Compound  Space group  System  Theory  Remark  Result
Ga₂O₃ (gallium sesquioxide)  C2/m  β-Ga2O3 structure type with b < c < a and β = 104°, under (010) biaxial tension, equal in-plane strains, zero out-of-plane normal stress  r²SCAN  past the first instability in r2SCAN  in-plane normal stress (along [100], at the highest stress, positive in tension) 15.1 GPa; in-plane normal stress (perpendicular to [100] in the plane, at the highest stress, positive in tension) 30.8 GPa; shortest Ga-O distance (among the unstrained crystal's neighbours, at the highest stress) 1.84 Å; longest Ga-O distance (among the unstrained crystal's neighbours, at the highest stress) 2.43 Å
amorphous InGaZnO4  -  O atom (bonded to 1 In, 1 Ga and 2 Zn; 3.49 Å from the defect) at an O vacancy holding one H (charge -1; as H on metal; the missing O was bonded to 2 In and 1 Zn; nearest metals In at 2.0 Å, In at 2.1 Å, Zn at 2.4 Å, Ga at 2.8 Å and Ga at 2.9 Å)  r²SCAN  such values missed their lab check; a learned potential made the glass; metals trap two of the electrons, and in HSE06 such forms are almost never as stable as charge +1  quadrupole coupling C_Q of ¹⁷O 1.66 MHz; field-gradient asymmetry η 0.76
α-cristobalite SiO₂(101) with 4.9 Q³ silanols/nm²  -  O atom (in C6H20HfLaN3O2; bonded to 2 H and La; donating an H bond to O) of the adsorbed product of the step La-O-H* + Hf(NMe2)4 → La-O-Hf(NMe2)3* + HNMe2 (earlier: LaCp3 binds at O-H and loses Cp as CpH, then H2O replaces the grafted group's Cp with OH, releasing CpH (twice)), adsorbed at an areal density of 0.61/nm²  HSE06 ΔSCF on r2SCAN+rVV10 geometries  not checked against measurements; the product may have lower forms; less sure, as electrons probably drifted into a level that the hole pulls down  core-level O 1s binding-energy shift (relative to O bonded to 2 H in gaseous H2O) -0.33 eV
c-elemental silicon  -  Ga–vacancy pair, charge -1, spin 1, about C3v symmetry, nucleus: Si with 4 Si at 2.36 to 2.37 Å, 3.97 Å from the atom with the most spin, mean of 6 alike  HSE06  -  net spin on the atom (in its Voronoi cell) 0.031 electrons; net s spin on the atom (in its PAW sphere) 0.003 electrons; net p spin on the atom (in its PAW sphere) 0.012 electrons; net d spin on the atom (in its PAW sphere) 0.001 electrons
orthorhombic antipolar HfO₂ (space group No. 61, Pbca) containing bismuth on 6.25% of its cation sites and charge-balancing oxygen vacancies on 1.56% of its O sites  -  fully relaxed, single Hf₃₀Bi₂O₆₃ SQS  HSE06 on r2SCAN+rVV10 geometries  not checked against measurements  highest filled level relative to the polar Pca21 phase's (aligned at the anions) 0.04 eV; lowest empty level relative to the polar Pca21 phase's (aligned at the anions) -0.03 eV
Pt-site Ag in free-standing 1T-PtSe₂ single layer  -  -  dielectric-dependent range-separated hybrid r2SCAN  such values missed their lab check  transition level above valence band (+1/0) 0.43 eV; transition level below conduction band (+1/0) 2.05 eV; transition level relative to the vacuum level (+1/0) -6.02 eV; transition level above valence band (0/-1) 1.48 eV; transition level below conduction band (0/-1) 0.99 eV; transition level relative to the vacuum level (0/-1) -4.96 eV
non-crystalline HfO₂ with 6.7 surface OH groups per square nanometer  -  reaction O-H* + Ru(tmm)(CO)3 → O-Ru(CO)3(tmm·H)* (Ru(tmm)(CO)3 = tricarbonyl(trimethylenemethane)ruthenium) at a full inhibitor layer of ethanol (bound by EtOH + OH* → C2H5O* + H2O; 5.9 per nm²), less one molecule per cell,, lateral cell area 1.19 nm², under 10 Pa of gas  transition-state theory on optB88-vdW//r2SCAN+rVV10  not checked against measurements; from a constrained structure, not a true saddle; one patch of a glass that a learned potential made; with estimated vibrations  log10 of the rate constant of the reaction from the adsorbed state in s⁻¹ (250 °C) -10.3
gas-phase reaction NbMe5 → NbMe4 + Me  -  -  ωB97M(2)//PBE0-D3(BJ)  not checked against measurements  bond dissociation enthalpy at 298 K 198.4 kJ/mol
wurtzite GaN  P63mc  Co on Ga's site, charge -1, 3 unpaired electrons, no free-carrier scattering, averaged over directions  PBEsol (partly with r2SCAN force constants) + T-matrix and Boltzmann transport  the same calculation in r2SCAN missed its lab check on dopants that give free carriers; the defect's scattering is probably a little low; leaves out scattering by the defect's spin or reorientation  threshold defect concentration (lowering the lattice thermal conductivity at 300 K by 10%) 2.9e+19 cm⁻³; threshold defect concentration (lowering the lattice thermal conductivity at 300 K by 50%) 4.6e+20 cm⁻³
Pt(111) at a terrace loading of 0.9 Br/nm²  -  etch step *Pt + *Br → PtBr(g) (the Pt is an adatom, and takes Br from the terrace), surface area of 1.07 nm² per cell  rev-vdW-DF2//r2SCAN+rVV10  not checked against measurements; its electronic state is in doubt; the open-shell product is less sure  desorption energy of the gaseous product 4.27 eV
SiOC(CH₃)(CHC(CH₃)(O))* → acac* + Si* on the Ir(111) surface  -  acac: acetylacetonate  harmonic transition-state theory on rev-vdW-DF2  this method missed its lab check on barriers  log10 of the forward rate constant in s⁻¹ (200 °C) 6.6; log10 of the forward rate constant in s⁻¹ (300 °C) 7.7; log10 of the forward rate constant in s⁻¹ (400 °C) 8.5; log10 of the backward rate constant in s⁻¹ (300 °C, per site at unit coverages) 9.8
adsorbate-free Mo (110) facet  -  surface Mo atom (bonded to 10 Mo, and to O of the adsorbate; level with the adsorbate-free surface's top heavy atom; one of 2 alike) beside reacted SOCl2 (split into S (on Mo), O (on Mo) and 2 × Cl (on Mo)), adsorbed at an areal density of 0.89/nm²  r2SCAN on r2SCAN+rVV10 geometries  other products may be lower  Bader charge of Mo (ground state) 0.33 e; Bader charge of Mo (with the core hole, counting its charge) -0.12 e; range of the initial-state Mo 3d5/2 shifts over the like atoms (highest less lowest) 0.18 eV
gaseous B(CF3)3  -  name: tris(trifluoromethyl)borane  ωB97M-V//ωB97X-D3(BJ)  not checked against measurements  vertical electron affinity 2.09 eV; adiabatic electron affinity 2.63 eV; anion vertical detachment energy 3.12 eV
dissociation of adsorbed CF₂O into adsorbed CF₂ and O on W(110)  -  -  rev-vdW-DF2  not checked against measurements  reaction energy (each species adsorbed separately) -1.19 eV
O atom transfer from adsorbed HCHO to the Si-terminated CoSi₂(111) surface, leaving CH₂*  -  -  harmonic transition-state theory on optB88-vdW//rev-vdW-DF2  the same calculation in rev-vdW-DF2 missed its lab check on barriers  log10 of the forward rate constant in s⁻¹ (200 °C) 7.8; log10 of the forward rate constant in s⁻¹ (300 °C) 8.8; log10 of the forward rate constant in s⁻¹ (400 °C) 9.5; log10 of the backward rate constant in s⁻¹ (300 °C, per site at unit coverages) 3.9; log10 of the reaction probability per collision from the gas (300 °C) 0.0
gas-phase reaction SeBr2 + H2O → SeBr(OH) + HBr  -  -  CCSD(T)//PBE0-D3(BJ)  not checked against measurements  reaction enthalpy at 298 K 62.5 kJ/mol
free-standing 2H-MoS₂ monolayer with Zr at the Mo site  -  -  HSE06  such sites, shapes and spins missed their lab check  Bader charge of the Zr atom (charge -1) 1.91 e; net spin moment (charge -2) 0.0 μB; distance from the Zr atom to its nearest neighbour, S (charge -2) 2.50 Å; Bader charge of the Zr atom (charge -2) 1.89 e
tetragonal P42/nmc ZrO₂ with Ti substituting 6.25% of the cations  -  epitaxially strained to the (001) plane of the polar phase at -3% biaxial strain, in its own lowest-energy orientation, single Zr₃₀Ti₂O₆₄ SQS  HSE06 on r2SCAN+rVV10 geometries  the same calculation in r2SCAN+rVV10 missed its lab check  energy relative to the polar Pca21 film -14.9 meV per formula unit
Ru (elemental ruthenium)  P6₃/mmc  Ru vacancy at the energy maximum along the 1/3[11̄00] slip on (0001)  PBEsol on r2SCAN geometries  not checked against measurements; the reference site may not be converged  segregation energy (on the site nearest the fault plane, negative if bound) -0.610 eV
amorphous In-Ga-Zn oxide (In:Ga:Zn = 4:2:3)  -  O atom (bonded to 2 In and 2 Zn at 2.03 to 2.15 Å), defect-free, quenched sample 6  r²SCAN  such values missed their lab check; a learned potential made the glass  quadrupole coupling C_Q of ¹⁷O 2.97 MHz; field-gradient asymmetry η 0.19
TiSi₂ (titanium disilicide)  Fddd  (101) surface plane, C54 structure, axes b < a < c, 17.8 Å slab, relaxed in the 1×1 cell, cut between atomic planes 1.03 Å apart, with Si outermost on both sides, for the outermost Si atom  r²SCAN  -  outward displacement from the bulk site 0.30 Å; lateral displacement from the bulk site 1.16 Å; Bader charge -0.34 e; shortest Si-Si distance 2.329 Å
gas-phase reaction PHMe2 → PMe2 + H  -  -  PBE0-D3(BJ)  -  P-H distance to the leaving ligand in the reactant 1.421 Å; total Wiberg-Mayer bond order to the leaving ligand 0.96; relaxed force constant of the bond that breaks 324 N/m; Bader charge on the leaving ligand in the reactant -0.54 e; electronic dissociation energy to unrelaxed fragments 342 kJ/mol
anion dissociation (TaCl₄Br⁻ → TaCl₄ + Br⁻, gas phase)  -  -  ωB97M-V//ωB97X-D3(BJ)  not checked against measurements  dissociation energy at 0 K 2.29 eV
Lu₂Au₂In  P4/mbm  r2SCAN-relaxed structure  r2SCAN + spin-orbit coupling + Boltzmann transport with a constant mean free path  not checked against measurements  transverse orbital magnetoresistance Δρ/ρ (averaged over three axes, with field times mean free path at 100 T nm) 2.9 %; transverse orbital magnetoresistance Δρ/ρ (averaged over three axes, with field times mean free path at 1000 T nm) 60 %; longitudinal orbital magnetoresistance Δρ/ρ (averaged over three axes, with field times mean free path at 100 T nm) 1.6 %; longitudinal orbital magnetoresistance Δρ/ρ (averaged over three axes, with field times mean free path at 1000 T nm) 23 %